[r2SCAN] F-43m AlSb with [Cd_Al] = 1.1×10²¹ cm⁻³ (6.25% of Al sites), periodic doping, neutral charge state, lattice vectors held at pristine r2SCAN+rVV10 values, SOC off (remark: not checked against measurements): shift caused by doping in the lowest of the levels split from the top of the valence band = -0.663 eV, spectral weight (SW) of the lowest of the levels split from the top of the valence band = 8 %, valence band edge shift due to doping (second split component from the bottom) = 0.164 eV, share of the valence-band-edge spectral weight in the second-lowest split level = 90 %
[r2SCAN] amorphous indium gallium oxide with an atomic In:Ga ratio of 2:1, O atom (bonded to 3 In; 2.44 Å from the defect) at an O vacancy (charge +2; the missing O was bonded to 2 In and 1 Ga; nearest metals Ga at 1.9 Å, In at 2.5 Å, In at 2.8 Å, In at 3.2 Å and In at 3.6 Å) (remark: not checked against measurements; a learned potential made the glass; includes a lasting rearrangement of the glass; without the cell's charged background, about 0.2 eV higher per unit of positive charge; with the core hole its sign may differ): initial-state O 1s core-level shift (CLS) from the mean O binding energy in the defect-free film = -0.11 eV, initial-state O 1s core-level shift (CLS) from the same atom's binding energy in the pristine structure = 0.28 eV
[RPBE//rev-vdW-DF2] the reaction H2O* + Cl* → HCl* + OH* on Si/Ti-terminated Ti5Si3(0001) (remark: the program warned about an electronic state): ΔE‡ from the separately adsorbed reactants = 1.35 eV
[r2SCAN] cubic BAs (space group F-43m), Be on B's site next to a vacancy of B, in its lowest form at each charge (remark: the spin is unsure; not checked against measurements): V_rel (q = -1, E_F = VBM) = 2.8 Å^3, relaxation volume of the defect with charge -1, electron chemical potential at the CBM = 4.0 Å^3, lowest (most negative or least positive) strain derivative of the formation energy among defect orientations, (001) biaxial tension, charge state -1, Fermi level at the valence band maximum = -121 meV/%, largest (most positive) strain derivative of the formation energy among defect orientations, (001) biaxial tension, charge state -1, Fermi level at the valence band maximum = 127 meV/%, strain sensitivity of the defect formation energy under [110] uniaxial tensile stress, signed minimum over orientations (q = -1, Fermi level at VBM) = -63 meV/%, maximum strain derivative of the defect formation energy over orientations, uniaxial tension along [110], charge state -1, Fermi level at the VBM = 136 meV/%